We ran PET-OMat-S (machine-learned potential) on the nickel monosilicide(010) surface (space group Pmmn) (t_film = 4.9 Å) and found that its surface energy σ is 1.66 J/m².
When the Mg1 O2 Zn1(11-20) surface (space group P3m1) (t_film = 4.9 Å) is calculated with PBE (remark: doubtful: it includes the strain energy of another functional's geometry), the surface energy σ is 1.33 J/m².
We ran PBE on the (0001) surface of β-Si3N4 (space group P63/m) (5.9 Å film) and found that its surface energy σ is 2.54 J/m². In experiments on Si3N4 (phase not stated), the mean surface energy is 1.8 J/m² (clean powder).
We ran LDA on the Al2 As1 P1(11-20) surface (space group R3m) (t_film = 3.9 Å) (remark: doubtful: it includes the strain energy of another functional's geometry) and found that its surface energy σ is 0.80 J/m².
When the O4 Ta1 Ti1(110) surface (space group I41md) (t_film = 7.1 Å) is calculated with PW91 (remark: doubtful: it includes the strain energy of another functional's geometry), the surface energy σ is 0.91 J/m².
We ran LDA on the A-type yttrium oxide(11-20) surface (t_film = 5.5 Å) (remark: doubtful: it includes the strain energy of another functional's geometry) and found that its surface energy σ is 1.89 J/m². In experiments on Y2O3 (cubic, Ia-3), the mean surface energy is 1.66 J/m² (surface enthalpy).
We ran PBEsol on the Be1 S3 Se1 Zn3(11-20) surface (space group P3m1) (t_film = 7.5 Å) and found that its surface energy σ is 0.38 J/m².
We ran r²SCAN+rVV10 on the fcc ruthenium(111) surface (t_film = 6.5 Å) and found that its surface energy σ is 2.86 J/m².
When the CrB-type niobium monoboride(001) surface (t_film = 6.3 Å) is calculated with r²SCAN, the surface energy σ is 3.35 J/m².
When the zinc blende gallium nitride(110) surface (t_film = 11.1 Å) is calculated with Stillinger-Weber (force field), the surface energy σ is 2.42 J/m².
We ran PBEsol on the (001) surface of TiB (space group Pnma) (9.1 Å film) and found that its surface energy σ is 3.41 J/m².
We ran PW91 on the Ir1 Si2 Ti1(100) surface (space group Pmn21) (t_film = 7.9 Å) (remark: doubtful: it includes the strain energy of another functional's geometry) and found that its surface energy σ is 1.34 J/m².
When the MnP-type nickel germanide(001) surface (t_film = 8.6 Å) is calculated with LDA (remark: doubtful: it includes the strain energy of another functional's geometry), the surface energy σ is 1.92 J/m².
We ran PBE on the (001) surface of PtSn4 (space group Ccce) (6.4 Å film) (remark: doubtful: it includes the strain energy of another functional's geometry) and found that its surface energy σ is 0.67 J/m².
We ran r²SCAN+rVV10 on the Cl1 V2(001) surface (space group C222) (t_film = 5.7 Å) (remark: doubtful: it includes the strain energy of another functional's geometry) and found that its surface energy σ is 4.42 J/m².
When the Au3 Cd2(001) surface (space group C2/m) (t_film = 9.5 Å) is calculated with PW91, the surface energy σ is 1.02 J/m².
We ran PBEsol on the (11-20) surface of TiW3Al2C2 (space group P3m1) (7.5 Å film) and found that its surface energy σ is 2.83 J/m².
When the (11-20) surface of ferroelectric LiNbO3 (space group R3c) (7.7 Å film) is calculated with r²SCAN, the surface energy σ is 1.32 J/m².
When the As1 Cd2 Cl1(11-20) surface (space group P3m1) (t_film = 6.7 Å) is calculated with PET-MAD-S 1.6 (machine-learned potential), the surface energy σ is 0.26 J/m².
When the (101) surface of CuO (space group P42/mmc) (12.6 Å film) is calculated with vdW-DF-cx (remark: doubtful: it includes the strain energy of another functional's geometry), the surface energy σ is 0.92 J/m².
When the Ga1 N2 Sc1(11-20) surface (space group P3m1) (t_film = 5.0 Å) is calculated with PBEsol, the surface energy σ is 1.57 J/m².
When the Mn1 O1 S1 Zn1(11-20) surface (space group P3m1) (t_film = 5.5 Å) is calculated with PET-OMat-S (machine-learned potential), the surface energy σ is 0.52 J/m².
When the B4 zinc oxide(10-10) surface (t_film = 5.6 Å) is calculated with PBE (remark: doubtful: it includes the strain energy of another functional's geometry), the surface energy σ is 0.84 J/m².
When the Ge2 Ni1 Pd1(010) surface (space group Pmc21) (t_film = 18.0 Å) is calculated with PET-OMat-S (machine-learned potential), the surface energy σ is 1.25 J/m².
We ran PBEsol on the C1 Ge1 Si2(11-20) surface (space group P3m1) (t_film = 6.8 Å) and found that its surface energy σ is 0.45 J/m².
When the Cd1 Cr1 Se2(11-20) surface (space group R3m) (t_film = 8.3 Å) is calculated with PET-OMat-S (machine-learned potential), the surface energy σ is 0.29 J/m².
When the Lu1 Ni2 Sb2 Sc1(11-20) surface (space group R3m) (t_film = 6.5 Å) is calculated with SevenNet-l3i5+D3(BJ) (machine-learned potential), the surface energy σ is 1.66 J/m².
When the Co1 Cu1 Si2(100) surface (space group Pmn21) (t_film = 3.4 Å) is calculated with LDA (remark: doubtful: it includes the strain energy of another functional's geometry), the surface energy σ is 1.88 J/m².
When the lanthanum yttrium oxide(11-20) surface (space group P3m1) (t_film = 5.7 Å) is calculated with MACE-MPA-0 (machine-learned potential), the surface energy σ is 1.18 J/m².
When the NiAs-type vanadium phosphide(10-10) surface (space group P63/mmc) (t_film = 10.7 Å) is calculated with PW91 (remark: doubtful: it includes the strain energy of another functional's geometry), the surface energy σ is 1.69 J/m².
We ran PW91 on the CaF2-type cobalt disilicide(110) surface (t_film = 9.4 Å) (remark: doubtful: it includes the strain energy of another functional's geometry) and found that its surface energy σ is 1.67 J/m².
When the As2 Ga1 In3 Sb2(010) surface (space group Cm) (t_film = 4.4 Å) is calculated with PET-MAD-S 1.6 (machine-learned potential), the surface energy σ is 0.44 J/m².